Computed values

[DD-PBE0 on HSE06 geometries] c-In₂O₃, molybdenum-gallium pair (Mo_In–Ga_In), charge +1, spin 1, on the In site with 6 O at a mean 2.18 Å and the In site with 6 O at a mean 2.19 Å, about C1 symmetry, nucleus: In with 6 O at 2.13 to 2.26 Å, 3.38 Å from the atom with the most spin: quadrupole coupling eQVzz/h of ¹¹⁵In = 127 MHz, net spin on the atom (in its Voronoi cell) = 0.009 electrons